{"formula": "ordered W0.6Mo0.4", "sg": "C2/m, no. 12", "xc": "DFT (PBEsol)", "electronic density of states near the Fermi level (within about 0.2 eV) [states/eV per atom]": 0.533}
{"formula": "ordered Ta0.25Nb0.75", "sg": "Fm-3m, no. 225", "xc": "DFT (PBE)", "electronic density of states near the Fermi level (within about 0.2 eV) [states/eV per atom]": 1.446, "average electron speed at the Fermi level [10⁵ m/s]": 5.260}
{"formula": "MnP-type PdSi(010) slab", "sg": "Pnma, no. 62", "case": "3.5 Å thick", "xc": "DFT (PBE)", "electronic density of states near the Fermi level (within about 0.2 eV) [states/eV per atom]": 0.525}
{"formula": "TiNiSi2", "sg": "Pmn21", "case": "(100) surface, 7.6 Å film", "xc": "DFT (PBEsol)", "electronic density of states near the Fermi level (within about 0.2 eV) [states/eV per atom]": 0.471}
{"formula": "B4N2AsP(11-20) slab", "sg": "R3m, no. 160", "case": "7.4 Å thick", "xc": "DFT-LDA", "electronic density of states near the Fermi level (within about 0.2 eV) [states/eV per atom]": 0.060}
{"formula": "RuNiSi(10-10) slab", "sg": "P-62m, no. 189", "case": "5.8 Å thick", "xc": "r2SCAN meta-GGA", "electronic density of states near the Fermi level (within about 0.2 eV) [states/eV per atom]": 0.970}
{"formula": "RbC8(10-10) slab", "sg": "P6/mmm, no. 191", "case": "17.1 Å thick", "xc": "PW91", "electronic density of states near the Fermi level (within about 0.2 eV) [states/eV per atom]": 0.376}
{"formula": "Nb2Cr2CN(110) slab", "sg": "P4mm, no. 99", "case": "6.4 Å thick", "xc": "r2SCAN meta-GGA", "remark": "doubtful", "electronic density of states near the Fermi level (within about 0.2 eV) [states/eV per atom]": 0.498}
{"formula": "ZrMoN2(11-20) slab", "sg": "P-6m2, no. 187", "case": "8.8 Å thick", "xc": "DFT-LDA", "electronic density of states near the Fermi level (within about 0.2 eV) [states/eV per atom]": 0.502}
{"formula": "SrCaN(110) slab", "sg": "P2/m, no. 10", "case": "9.5 Å thick", "xc": "r2SCAN meta-GGA", "electronic density of states near the Fermi level (within about 0.2 eV) [states/eV per atom]": 0.415}
{"formula": "AuCdSn2(10-10) slab", "sg": "P-3m1, no. 164", "case": "3.9 Å thick", "xc": "DFT (PBE)", "electronic density of states near the Fermi level (within about 0.2 eV) [states/eV per atom]": 0.524}
{"formula": "TiMoSi2", "sg": "P21/m", "case": "(110) surface, 9.2 Å film", "xc": "DFT (PBEsol)", "electronic density of states near the Fermi level (within about 0.2 eV) [states/eV per atom]": 0.635}
{"formula": "Re3Ir", "sg": "I4/mmm", "xc": "DFT (PBEsol)", "electronic density of states near the Fermi level (within about 0.2 eV) [states/eV per atom]": 0.739, "average electron speed at the Fermi level [10⁵ m/s]": 5.745}
{"formula": "MgW(100) slab", "sg": "Cmmm, no. 65", "case": "6.7 Å thick", "xc": "DFT (PBE)", "electronic density of states near the Fermi level (within about 0.2 eV) [states/eV per atom]": 1.033}
{"formula": "LiAg(001) slab", "sg": "I41/amd, no. 141", "case": "6.0 Å thick", "xc": "DFT (PBE)", "remark": "doubtful", "electronic density of states near the Fermi level (within about 0.2 eV) [states/eV per atom]": 0.387}
{"formula": "LaCuAl3(100) slab", "sg": "I4mm, no. 107", "case": "8.5 Å thick", "xc": "DFT (PBEsol)", "electronic density of states near the Fermi level (within about 0.2 eV) [states/eV per atom]": 0.632}
{"formula": "K", "case": "(110) slab, t ≈ 11 Å, outermost K atoms replaced with Pb", "xc": "DFT (PBE)", "electronic density of states near the Fermi level (within about 0.2 eV) [states/eV per atom]": 1.382}
{"formula": "TiTaAl6(010) slab", "sg": "C2/m, no. 12", "case": "3.8 Å thick", "xc": "DFT (PBE)", "electronic density of states near the Fermi level (within about 0.2 eV) [states/eV per atom]": 0.927}
{"formula": "Li4Mg", "sg": "C2/m", "case": "(100) surface, 13.7 Å film", "xc": "WC", "electronic density of states near the Fermi level (within about 0.2 eV) [states/eV per atom]": 0.538}
{"formula": "orthorhombic MoGe2(100) slab", "case": "6.3 Å thick", "xc": "DFT (PBE)", "electronic density of states near the Fermi level (within about 0.2 eV) [states/eV per atom]": 0.623}
{"formula": "cubic ZrN(110) slab", "case": "11.2 Å thick", "xc": "optB88-vdW", "electronic density of states near the Fermi level (within about 0.2 eV) [states/eV per atom]": 0.430}
{"formula": "SrCu2O3(100) slab", "sg": "Pmmn, no. 59", "case": "9.9 Å thick", "xc": "r2SCAN meta-GGA", "electronic density of states near the Fermi level (within about 0.2 eV) [states/eV per atom]": 0.515}
{"formula": "Si3C2Ge", "sg": "I-4m2", "case": "(100) surface, 9.7 Å film", "xc": "r2SCAN meta-GGA", "electronic density of states near the Fermi level (within about 0.2 eV) [states/eV per atom]": 0.137}
{"formula": "Ti2Cu(100) slab", "sg": "I4/mmm, no. 139", "case": "4.3 Å thick", "xc": "vdW-DF-C09", "electronic density of states near the Fermi level (within about 0.2 eV) [states/eV per atom]": 1.587}
{"formula": "ordered Ta0.5Nb0.5P(110) slab", "sg": "Pmm2, no. 25", "case": "5.9 Å thick", "xc": "DFT (PBEsol)", "remark": "doubtful", "electronic density of states near the Fermi level (within about 0.2 eV) [states/eV per atom]": 0.471}
{"formula": "Heusler Ni2MnIn(110) slab", "case": "6.3 Å thick", "xc": "DFT (PBEsol)", "electronic density of states near the Fermi level (within about 0.2 eV) [states/eV per atom]": 0.658, "near-EF spin polarization [%]": -19.49, "maximum local spin moment [μB]": 3.619}
{"formula": "MgLu(11-20) slab", "sg": "P-6m2, no. 187", "case": "4.9 Å thick", "xc": "DFT (PBEsol)", "remark": "doubtful", "electronic density of states near the Fermi level (within about 0.2 eV) [states/eV per atom]": 1.234}
{"formula": "MnP-type PtGe(001) slab", "case": "6.2 Å thick", "xc": "DFT (PBE)", "remark": "doubtful", "electronic density of states near the Fermi level (within about 0.2 eV) [states/eV per atom]": 0.504}
{"formula": "MnFePdSi", "case": "(110) slab, t ≈ 8 Å, outermost Fe atoms replaced with Co", "xc": "r2SCAN meta-GGA", "electronic density of states near the Fermi level (within about 0.2 eV) [states/eV per atom]": 0.409, "near-EF spin polarization [%]": 13.22, "maximum local spin moment [μB]": 3.954}
{"formula": "AuCu3-type YSn3(111) slab", "sg": "Pm-3m, no. 221", "case": "10.7 Å thick", "xc": "DFT (PBE)", "remark": "doubtful", "electronic density of states near the Fermi level (within about 0.2 eV) [states/eV per atom]": 0.471}
{"formula": "Co2NiSi6", "sg": "Immm, no. 71", "xc": "DFT (PBEsol)", "electronic density of states near the Fermi level (within about 0.2 eV) [states/eV per atom]": 0.233}
{"formula": "PdAl", "case": "(001) film, about 7 Å thick, with Hf for the outermost Al", "xc": "DFT (PBE)", "electronic density of states near the Fermi level (within about 0.2 eV) [states/eV per atom]": 0.469}